LAK on r²SCAN geometries run on a-Ga2O3, Ga atom (neighbours O at 1.84, 1.85, 1.87 and 1.91 Å; nearest metal Ga at 3.20 Å; 4.09 Å from the defect) at an O vacancy (charge +1; the missing O was bonded to 4 Ga; nearest metals Ga at 1.7 Å, Ga at 2.1 Å, Ga at 2.2 Å, Ga at 2.3 Å and Ga at 3.3 Å) (remark: not checked against measurements; a learned potential made the glass; the isotropic part lacks core polarization; this form is never the stable one in HSE06) finished: ⁶⁹Ga isotropic hyperfine coupling constant = 126 MHz, principal hyperfine parameter Aii(⁶⁹Ga), smallest by absolute value = 122 MHz, intermediate-magnitude principal value of the ⁶⁹Ga hyperfine tensor = 122 MHz, principal ⁶⁹Ga HFCC (largest in magnitude) = 135 MHz